Calculated properties

Formula & Case & Theory & Remark & E_f(q = 0) relative to the neutral as-built site [eV] \\
\hline
a regular Si atom (as a self-trapping site) near the interface of SiO2 on Si(001) & 2.3 Å into the amorphous SiO2 from interface 2, at a site bonded to 4 O, Fermi level at the VBM of Si & DFT-HSE06 & one site in one model; not checked against measurements & 0.00 \\